| compound | space group | theory | result |
|---|---|---|---|
| Al5PdNiCa | Imm2, #44 | DFT (r2SCAN) | orbital-resolved DOS at EF for Ca 3d (eV⁻¹ per Ca atom) 0.26; orbital-resolved DOS at EF for Ni 3d (eV⁻¹ per Ni atom) 0.31; orbital-resolved DOS at EF for Pd 4d (eV⁻¹ per Pd atom) 0.14; orbital-resolved DOS at EF for Al 3p (eV⁻¹ per Al atom) 0.27 |
| Sc4NCl5 | C2/m | DFT (r2SCAN) | orbital-resolved DOS at EF for Sc 3d (eV⁻¹ per Sc atom) 0.32; orbital-resolved DOS at EF for N 2p (eV⁻¹ per N atom) 0.011; orbital-resolved DOS at EF for Cl 3p (eV⁻¹ per Cl atom) 0.011 |
| In2Pd2Mg | P4/mbm, #127 | DFT (r2SCAN) | orbital-resolved DOS at EF for Pd 4d (eV⁻¹ per Pd atom) 0.10; orbital-resolved DOS at EF for In 5s (eV⁻¹ per In atom) 0.040; orbital-resolved DOS at EF for In 5p (eV⁻¹ per In atom) 0.28 |
| CdAg2GeTe2Se2 | Fmm2, #42 | r2SCAN+rVV10 | orbital-resolved DOS at EF for Ag 4d (eV⁻¹ per Ag atom) 0.002; orbital-resolved DOS at EF for Cd 4d (eV⁻¹ per Cd atom) 0.00; orbital-resolved DOS at EF for Ge 4s (eV⁻¹ per Ge atom) 0.00; orbital-resolved DOS at EF for Ge 4p (eV⁻¹ per Ge atom) 0.00; orbital-resolved DOS at EF for Te 5s (eV⁻¹ per Te atom) 0.00; orbital-resolved DOS at EF for Te 5p (eV⁻¹ per Te atom) 0.012 |
| Rh9Mo2V | P4/mmm, #123 | DFT (r2SCAN) | orbital-resolved DOS at EF for V 3d (eV⁻¹ per V atom) 0.86; orbital-resolved DOS at EF for Mo 4d (eV⁻¹ per Mo atom) 0.87; orbital-resolved DOS at EF for Rh 4d (eV⁻¹ per Rh atom) 0.58 |
| Ti2HfC2 | R-3m, #166 | DFT (r2SCAN) | orbital-resolved DOS at EF for Hf 5d (eV⁻¹ per Hf atom) 0.26; orbital-resolved DOS at EF for Ti 3d (eV⁻¹ per Ti atom) 1.00; orbital-resolved DOS at EF for C 2p (eV⁻¹ per C atom) 0.083 |
| AuPdScY | Amm2, #38 | DFT (r2SCAN) | orbital-resolved DOS at EF for Y 4d (eV⁻¹ per Y atom) 0.77; orbital-resolved DOS at EF for Sc 3d (eV⁻¹ per Sc atom) 0.76; orbital-resolved DOS at EF for Pd 4d (eV⁻¹ per Pd atom) 0.089; orbital-resolved DOS at EF for Au 5d (eV⁻¹ per Au atom) 0.052 |
| NiGaSi | P4/nmm | DFT (r2SCAN) | orbital-resolved DOS at EF for Ni 3d (eV⁻¹ per Ni atom) 0.22; orbital-resolved DOS at EF for Ga 4s (eV⁻¹ per Ga atom) 0.027; orbital-resolved DOS at EF for Ga 4p (eV⁻¹ per Ga atom) 0.29; orbital-resolved DOS at EF for Si 3p (eV⁻¹ per Si atom) 0.25 |
| Pd4Ni | R-3m, #166 | DFT (r2SCAN) | orbital-resolved DOS at EF for Ni 3d (eV⁻¹ per Ni atom) 0.41; orbital-resolved DOS at EF for Pd 4d (eV⁻¹ per Pd atom) 0.78 |
| Ga2Pd4Sr | P4_2/mnm, #136 | DFT (r2SCAN) | orbital-resolved DOS at EF for Sr 4d (eV⁻¹ per Sr atom) 0.38; orbital-resolved DOS at EF for Pd 4d (eV⁻¹ per Pd atom) 0.24; orbital-resolved DOS at EF for Ga 4s (eV⁻¹ per Ga atom) 0.092; orbital-resolved DOS at EF for Ga 4p (eV⁻¹ per Ga atom) 0.54 |
| La4CS3 | P2/c, #13 | DFT (r2SCAN) | orbital-resolved DOS at EF for La 5d (eV⁻¹ per La atom) 0.58; orbital-resolved DOS at EF for La 4f (eV⁻¹ per La atom) 0.097; orbital-resolved DOS at EF for C 2p (eV⁻¹ per C atom) 0.11; orbital-resolved DOS at EF for S 3p (eV⁻¹ per S atom) 0.053 |
| Pt6Pd5Mn | Immm, #71 | DFT (r2SCAN) | orbital-resolved DOS at EF for Mn 3d (eV⁻¹ per Mn atom) 0.29; orbital-resolved DOS at EF for Pd 4d (eV⁻¹ per Pd atom) 1.37; orbital-resolved DOS at EF for Pt 5d (eV⁻¹ per Pt atom) 1.52 |
| NiAg7F12 | R-3, #148 | r2SCAN+U | orbital-resolved DOS at EF for Ag 4d (eV⁻¹ per Ag atom) 0.54; orbital-resolved DOS at EF for Ni 3d (eV⁻¹ per Ni atom) 0.039; orbital-resolved DOS at EF for F 2p (eV⁻¹ per F atom) 0.15 |
| Hg4Pd | Im-3m, #229 | DFT (r2SCAN) | orbital-resolved DOS at EF for Pd 4d (eV⁻¹ per Pd atom) 0.14; orbital-resolved DOS at EF for Hg 5d (eV⁻¹ per Hg atom) 0.005 |
| In6Rh4Y | I-42m, #121 | DFT (r2SCAN) | orbital-resolved DOS at EF for Y 4d (eV⁻¹ per Y atom) 0.48; orbital-resolved DOS at EF for Rh 4d (eV⁻¹ per Rh atom) 0.45; orbital-resolved DOS at EF for In 5s (eV⁻¹ per In atom) 0.052; orbital-resolved DOS at EF for In 5p (eV⁻¹ per In atom) 0.50 |
| Pt12Mn3Hf | P4/mmm, #123 | DFT (r2SCAN) | orbital-resolved DOS at EF for Hf 5d (eV⁻¹ per Hf atom) 0.21; orbital-resolved DOS at EF for Mn 3d (eV⁻¹ per Mn atom) 0.19; orbital-resolved DOS at EF for Pt 5d (eV⁻¹ per Pt atom) 0.75 |
| Ru3Mn3V2 | R3m, #160 | DFT (r2SCAN) | orbital-resolved DOS at EF for V 3d (eV⁻¹ per V atom) 0.58; orbital-resolved DOS at EF for Mn 3d (eV⁻¹ per Mn atom) 0.50; orbital-resolved DOS at EF for Ru 4d (eV⁻¹ per Ru atom) 0.48 |
| Ni2LaGeN | Cmcm, #63 | DFT (r2SCAN) | orbital-resolved DOS at EF for La 5d (eV⁻¹ per La atom) 0.23; orbital-resolved DOS at EF for La 4f (eV⁻¹ per La atom) 0.091; orbital-resolved DOS at EF for Ni 3d (eV⁻¹ per Ni atom) 0.62; orbital-resolved DOS at EF for Ge 4s (eV⁻¹ per Ge atom) 0.034; orbital-resolved DOS at EF for Ge 4p (eV⁻¹ per Ge atom) 0.32; orbital-resolved DOS at EF for N 2p (eV⁻¹ per N atom) 0.41 |
| Ru2ZrY | P4/mmm, #123 | DFT (r2SCAN) | orbital-resolved DOS at EF for Y 4d (eV⁻¹ per Y atom) 0.26; orbital-resolved DOS at EF for Zr 4d (eV⁻¹ per Zr atom) 0.24; orbital-resolved DOS at EF for Ru 4d (eV⁻¹ per Ru atom) 0.31 |
| CuRh6Sc5 | Immm, #71 | DFT (r2SCAN) | orbital-resolved DOS at EF for Sc 3d (eV⁻¹ per Sc atom) 0.26; orbital-resolved DOS at EF for Rh 4d (eV⁻¹ per Rh atom) 0.17; orbital-resolved DOS at EF for Cu 3d (eV⁻¹ per Cu atom) 0.14 |
| Au8CuGe2 | C2/m, #12 | DFT (r2SCAN) | orbital-resolved DOS at EF for Cu 3d (eV⁻¹ per Cu atom) 0.11; orbital-resolved DOS at EF for Au 5d (eV⁻¹ per Au atom) 0.096; orbital-resolved DOS at EF for Ge 4s (eV⁻¹ per Ge atom) 0.10; orbital-resolved DOS at EF for Ge 4p (eV⁻¹ per Ge atom) 0.48 |
| NiLaC2 | Amm2, #38 | DFT (r2SCAN) | orbital-resolved DOS at EF for La 5d (eV⁻¹ per La atom) 0.92; orbital-resolved DOS at EF for La 4f (eV⁻¹ per La atom) 0.086; orbital-resolved DOS at EF for Ni 3d (eV⁻¹ per Ni atom) 0.39; orbital-resolved DOS at EF for C 2p (eV⁻¹ per C atom) 0.22 |
| PtCo4Zr5 | P4/mmm, #123 | DFT (r2SCAN) | orbital-resolved DOS at EF for Zr 4d (eV⁻¹ per Zr atom) 0.95; orbital-resolved DOS at EF for Co 3d (eV⁻¹ per Co atom) 0.27; orbital-resolved DOS at EF for Pt 5d (eV⁻¹ per Pt atom) 0.42 |
| ZnNi3La2 | Fmmm, #69 | DFT (r2SCAN) | orbital-resolved DOS at EF for La 5d (eV⁻¹ per La atom) 1.02; orbital-resolved DOS at EF for La 4f (eV⁻¹ per La atom) 0.090; orbital-resolved DOS at EF for Ni 3d (eV⁻¹ per Ni atom) 0.76; orbital-resolved DOS at EF for Zn 3d (eV⁻¹ per Zn atom) 0.017 |
| In7HfMg4 | P-3m1, #164 | DFT (r2SCAN) | orbital-resolved DOS at EF for Hf 5d (eV⁻¹ per Hf atom) 1.36; orbital-resolved DOS at EF for In 5s (eV⁻¹ per In atom) 0.10; orbital-resolved DOS at EF for In 5p (eV⁻¹ per In atom) 0.36 |
| GaY | Cmcm, #63 | DFT (r2SCAN) | orbital-resolved DOS at EF for Y 4d (eV⁻¹ per Y atom) 0.77; orbital-resolved DOS at EF for Ga 4s (eV⁻¹ per Ga atom) 0.006; orbital-resolved DOS at EF for Ga 4p (eV⁻¹ per Ga atom) 0.25 |
| Au5Pd6Hf | Cmmm, #65 | DFT (r2SCAN) | orbital-resolved DOS at EF for Hf 5d (eV⁻¹ per Hf atom) 0.39; orbital-resolved DOS at EF for Pd 4d (eV⁻¹ per Pd atom) 0.23; orbital-resolved DOS at EF for Au 5d (eV⁻¹ per Au atom) 0.11 |
| CaMgAu6 | P4/mmm | DFT (r2SCAN) | orbital-resolved DOS at EF for Ca 3d (eV⁻¹ per Ca atom) 0.28; orbital-resolved DOS at EF for Au 5d (eV⁻¹ per Au atom) 0.092 |
| PtNi4V5 | P4/mmm, #123 | DFT (r2SCAN) | orbital-resolved DOS at EF for V 3d (eV⁻¹ per V atom) 0.91; orbital-resolved DOS at EF for Ni 3d (eV⁻¹ per Ni atom) 0.66; orbital-resolved DOS at EF for Pt 5d (eV⁻¹ per Pt atom) 0.22 |
| InAuPdNi | Pmmm, #47 | DFT (r2SCAN) | orbital-resolved DOS at EF for Ni 3d (eV⁻¹ per Ni atom) 0.32; orbital-resolved DOS at EF for Pd 4d (eV⁻¹ per Pd atom) 0.095; orbital-resolved DOS at EF for Au 5d (eV⁻¹ per Au atom) 0.039; orbital-resolved DOS at EF for In 5s (eV⁻¹ per In atom) 0.091; orbital-resolved DOS at EF for In 5p (eV⁻¹ per In atom) 0.17 |
| InAuCa4 | P2_1/m, #11 | DFT (r2SCAN) | orbital-resolved DOS at EF for Ca 3d (eV⁻¹ per Ca atom) 0.50; orbital-resolved DOS at EF for Au 5d (eV⁻¹ per Au atom) 0.031; orbital-resolved DOS at EF for In 5s (eV⁻¹ per In atom) 0.022; orbital-resolved DOS at EF for In 5p (eV⁻¹ per In atom) 1.03 |
| Ga3RuLa | Pm-3m, #221 | DFT (r2SCAN) | orbital-resolved DOS at EF for La 5d (eV⁻¹ per La atom) 0.48; orbital-resolved DOS at EF for La 4f (eV⁻¹ per La atom) 0.094; orbital-resolved DOS at EF for Ru 4d (eV⁻¹ per Ru atom) 0.34; orbital-resolved DOS at EF for Ga 4s (eV⁻¹ per Ga atom) 0.002; orbital-resolved DOS at EF for Ga 4p (eV⁻¹ per Ga atom) 0.095 |